{"compound": "SrSnS3", "space_group": "Pnma", "system": "face: (1 0 1)", "method": "a search for surface states (r2SCAN+rVV10)", "calculated part of the energy gap Eg taken up by surface states [eV]": 0.26, "calculated band gap narrowing due to occupied surface states [eV]": 0.26, "calculated band gap narrowing due to unoccupied surface states [eV]": 0.00}
{"compound": "marcasite ruthenium diphosphide", "method": "a search for surface states (r2SCAN)", "remark": "may differ on a face or cut of like energy", "calculated part of the energy gap Eg taken up by surface states [eV]": 0.62}
{"compound": "BaMg3GeN4", "space_group": "P-1, #2", "method": "a search for surface states (r2SCAN)", "remark": "may differ on a face or cut of like energy", "calculated part of the energy gap Eg taken up by surface states [eV]": 1.27, "calculated band gap narrowing due to occupied surface states [eV]": 0.22, "calculated band gap narrowing due to unoccupied surface states [eV]": 1.05}
{"compound": "TlY3O6", "space_group": "R-3, #148", "system": "face: (2 1 4)", "method": "a search for surface states (r2SCAN)", "calculated part of the energy gap Eg taken up by surface states [eV]": 0.82, "calculated band gap narrowing due to occupied surface states [eV]": 0.56, "calculated band gap narrowing due to unoccupied surface states [eV]": 0.25}